Computed values

Calculations on the gas-phase reaction TiH4 + H2O → TiH3(OH) + H2 with ωB97M(2)//PBE0-D3(BJ) (remark: not checked against measurements; the reactants first form a complex; the barrier from the reactants' complex may be much higher) yield a one-step barrier height in enthalpy at 298 K with respect to the free reactants of -59.5 kJ/mol.
With rev-vdW-DF2//ωB97M-V, we obtain for the gas-phase reaction cyclo[CH(CH2CH3)CH2CH2CH2CH2CH2] → cyclo[C(CH2CH3)CH2CH2CH2CH2CH] + H2 (remark: the same calculation in ωB97M-V missed its lab check on main-group barriers) an activation enthalpy of an individual reaction step at 298 K of 396.5 kJ/mol.
Calculations on the gas-phase reaction WF6 + Si(NH2)(OSiH3)3 → W(NHSi(OSiH3)3)F5 + HF (second reactant: a molecular model of an amino group on oxide; surface modeled: silicon oxynitride) with PW6B95-D3(BJ)//ωB97X-D3(BJ) (remark: not checked against measurements) yield an enthalpic barrier at 298 K from infinitely separated reactants along the singlet reaction path of 83.1 kJ/mol.
With PBE0-D3(BJ), we obtain for the gas-phase reaction Si(OiPr)4 + NH3 → Si(NH2)(OiPr)3 + iPrOH (remark: not checked against measurements; the barrier from the reactants' complex may be much higher) a one-step barrier height in enthalpy at 298 K with respect to the free reactants of 113.3 kJ/mol and an activation entropy at 298 K and 1 bar for a single step, relative to separated reactants of -168 J/(mol K).
With CCSD(T)//ωB97M-V, we obtain for the gas-phase reaction RhF3 + NH3 → RhF2(NH2) + HF (remark: not checked against measurements; the saddle lies below the separated products; the program warned about an electronic state; the reactants first form a complex; the barrier from the reactants' complex may be much higher) a one-step barrier height in enthalpy at 298 K with respect to the free reactants of -122.3 kJ/mol.
With ωB97M-V//ωB97X-D3(BJ), we obtain for the insertion reaction SnCl4 + SiCl2 → Sn(SiCl3)Cl3 in the gas phase (remark: this method missed its lab check on activation energies) an enthalpic barrier at 298 K from infinitely separated reactants along the singlet reaction path of 0.9 kJ/mol.
Calculations on the gas-phase oxidative addition Rh(C2H4)Cp + H2O → RhH(C2H4)Cp(OH) with PBE0-D3(BJ)//ωB97X-D3(BJ) (remark: the same calculation in ωB97M-V missed its lab check on activation energies) yield an enthalpic barrier at 298 K from infinitely separated reactants along the singlet reaction path of 29.7 kJ/mol.
Calculations on the gas-phase reaction GaMe2(NiPr2) → GaHMe2 + iPrN=CMe2 with ωB97M-V//PBE0-D3(BJ) (remark: not checked against measurements) yield a single-step barrier height in enthalpy at 298 K of 136.3 kJ/mol, a single-step barrier height in Gibbs free energy at 298 K and 1 bar of 140 kJ/mol, a single-step barrier height in Gibbs free energy at 500 K and 1 bar of 141 kJ/mol and a single-step barrier height in Gibbs free energy at 700 K and 1 bar of 141 kJ/mol.
Calculations on the gas-phase reaction Sn(hmds)2 + NH3 → Sn(NH2)(hmds) + SiMe3(NHSiMe3) (hmds: bis(trimethylsilyl)amido) with ωB97M(2)//PBE0-D3(BJ) (remark: not checked against measurements; the barrier from the reactants' complex may be much higher) yield a one-step barrier height in enthalpy at 298 K with respect to the free reactants of 11.6 kJ/mol.
Calculations on the gas-phase protolysis MoF6 + HI → MoF5I + HF with CCSD(T)//ωB97X-D3(BJ) (remark: the same calculation in ωB97M-V missed its lab check on activation energies; its basis overbinds saddles with such heavy atoms, so the barrier is probably too low) yield an enthalpic barrier at 298 K from infinitely separated reactants along the singlet reaction path of 104.6 kJ/mol.
Calculations on the gas-phase reaction AsH2(NEt2) → AsH3 + EtN=CHMe with ωB97M(2)//PBE0-D3(BJ) (remark: not checked against measurements) yield a single-step barrier height in enthalpy at 298 K of 327.4 kJ/mol.
With PBE0-D3(BJ), we obtain for the gas-phase reaction SbH2(NMe2) → SbH + HNMe2 (remark: not checked against measurements; the products need a change of spin) a single-step barrier height in enthalpy at 298 K of 156.3 kJ/mol and a STS − S_reactants at 298 K and 1 bar, single step of -4 J/(mol K).
With ωB97M-V//PBE0-D3(BJ), we obtain for the gas-phase reaction BEtCl2 → BHCl2 + C2H4 (remark: this method missed its lab check) a single-step barrier height in enthalpy at 298 K of 181.0 kJ/mol, a single-step barrier height in Gibbs free energy at 298 K and 1 bar of 185 kJ/mol, a single-step barrier height in Gibbs free energy at 500 K and 1 bar of 188 kJ/mol and a single-step barrier height in Gibbs free energy at 700 K and 1 bar of 190 kJ/mol.
With PBE0-D3(BJ)//ωB97X-D3(BJ), we obtain for the gas-phase protolysis IrCp(CO)2 + N2H4 → Ir(NH2NH)(CO)2 + CpH (remark: the same calculation in ωB97M-V missed its lab check on activation energies) an enthalpic barrier at 298 K from infinitely separated reactants along the singlet reaction path of 97.3 kJ/mol.
With r2SCAN-D4//ωB97X-D3(BJ), we obtain for the gas-phase oxidative-addition pathway from Ru(CH2CHCHCH2)(CO)2 + SiH2Cl2 to Ru(CH2CHCHCH2)(SiH2Cl)Cl(CO)2 (remark: the same calculation in ωB97M-V missed its lab check on activation energies) an enthalpic barrier at 298 K from infinitely separated reactants along the singlet reaction path of -10.8 kJ/mol.
With r2SCAN-D4//PBE0-D3(BJ), we obtain for the gas-phase reaction InMe2(nPr) → InHMe2 + propene (remark: not checked against measurements) a single-step barrier height in enthalpy at 298 K of 123.7 kJ/mol.
With ωB97M-V//ωB97X-D3(BJ), we obtain for the gas-phase ligand exchange SiH3N(CH3)2 + SiH3N(CH3)2 → SiH2(N(CH3)2)2 + SiH4 (remark: not checked against measurements) an enthalpic barrier at 298 K from infinitely separated reactants along the singlet reaction path of 68.6 kJ/mol.
With PBE0-D3(BJ)//ωB97X-D3(BJ), we obtain for the bimolecular gas-phase abstraction [Ni(dmap)2] + H → [Ni(CH3N(CH2)CH2CH(CH3)O)(dmap)] + H2 (dmap: 1-dimethylamino-2-propoxide) (remark: the same calculation in ωB97M-V missed its lab check on activation energies; spin-contaminated) a doublet TS enthalpy relative to isolated reactants (T = 298 K) of 14.8 kJ/mol.
With r2SCAN-D4//ωB97X-D3(BJ), we obtain for the gas-phase formation of Nb(HCOO)Br4 and HBr from NbBr5 and HCOOH by protonolysis (remark: the same calculation in ωB97M-V missed its lab check on activation energies) an enthalpic barrier at 298 K from infinitely separated reactants along the singlet reaction path of 6.1 kJ/mol.
With PBE0-D3(BJ), we obtain for the gas-phase reaction ZnMe(OMe) → ZnHMe + HCHO (remark: not checked against measurements) a single-step barrier height in enthalpy at 298 K of 151.6 kJ/mol and a STS − S_reactants at 298 K and 1 bar, single step of -14 J/(mol K).
Calculations on the gas-phase reaction Sn(hmds)2 + H2O → Sn(hmds)(OH) + SiMe3(NHSiMe3) (hmds: bis(trimethylsilyl)amido) with PBE0-D3(BJ) (remark: not checked against measurements; the reactants first form a complex; the barrier from the reactants' complex may be much higher) yield a one-step barrier height in enthalpy at 298 K with respect to the free reactants of -21.2 kJ/mol and an activation entropy at 298 K and 1 bar for a single step, relative to separated reactants of -167 J/(mol K).
With r2SCAN-D4//PBE0-D3(BJ), we obtain for the gas-phase reaction BH2(NEt2) → BH3 + EtN=CHMe (remark: not checked against measurements; the saddle lies below the separated products) a single-step barrier height in enthalpy at 298 K of 190.8 kJ/mol.
Calculations on the gas-phase reaction ZnCp2 + H2O → ZnCp(OH) + CpH with ωB97M-V//PBE0-D3(BJ) (remark: not checked against measurements; the barrier from the reactants' complex may be much higher) yield a one-step barrier height in enthalpy at 298 K with respect to the free reactants of 23.6 kJ/mol, a single-step activation free energy from separated reactants at 298 K and 1 bar of 73 kJ/mol, a single-step activation free energy from separated reactants at 500 K and 1 bar of 106 kJ/mol and a single-step activation free energy from separated reactants at 700 K and 1 bar of 139 kJ/mol.
Calculations on the gas-phase oxidative-addition pathway from W(CO)5 + Si2H6 to W(SiH3)2(CO)5 with PW6B95-D3(BJ)//ωB97X-D3(BJ) (ωB97X-V for some structures) (remark: the same calculation in ωB97M-V missed its lab check on activation energies) yield an enthalpic barrier at 298 K from infinitely separated reactants along the singlet reaction path of -27.9 kJ/mol.